First-principles data

We ran r²SCAN+rVV10 on the reaction Al-O-H* + GaMe3 → Al-O-GaMe2* + CH4 (next cycle's ligand exchange; following O-H* + AlMe3 → O-AlMe2* + CH4 and then O-AlMe2* + H2O → O-AlMe(OH)* + CH4 and then O-AlMe(OH)* + H2O → O-Al(OH)2* + CH4; the grafted Al is bonded to one O and one OH of the surface) on (101)-oriented alpha-cristobalite SiO2 with a silanol number of 4.9 OH/nm2 (all single silanols) (1.63 nm² cell) (remark: the reference surface relaxed to a lower form; the starting fragment isn't quite the equation's) and found that its H-C distance at the transition state (a bond that the reaction forms) is 1.41 Å, its Ga-O distance at the transition state (a bond that the reaction forms) is 2.02 Å, its O-H distance at the transition state (a bond that the reaction breaks) is 1.23 Å, its Ga-C distance at the transition state (a bond that the reaction breaks) is 2.18 Å and its lower bound on the transition state's imaginary frequency is 908 cm-1.